With hybrid DFT (HSE06), we obtain for CeNCl (space group P4/nmm, No. 129) a calculated band gap of 2.47 eV.

With hybrid DFT (HSE06), we obtain for K4Br3Cl (space group Pm-3m) a calculated band gap of 5.86 eV.

Calculations on vanadyl arsenate (space group P4/n, No. 85) with GW (G₀W₀@r²SCAN) yield a calculated band gap of 4.10 eV.

With DFT (r2SCAN), we obtain for LiLaTi2O6 (space group Cmmm, No. 65) a calculated band gap of 2.23 eV.

Calculations on RbNaGe2I6 (space group P21) with hybrid DFT (HSE06) yield a calculated band gap of 2.93 eV.

With hybrid DFT (HSE06), we obtain for ScIn(PO4)2 (space group I-4m2, No. 119) a calculated band gap of 5.95 eV.

Calculations on Ca3MgSi2 (space group Pmn21) with hybrid DFT (HSE06) yield a calculated band gap of 0.61 eV.

With DD-r²SCANH with spin-orbit coupling, we obtain for Zn2(NH2)F3 (space group P21/m, No. 11) a calculated band gap of 6.20 eV.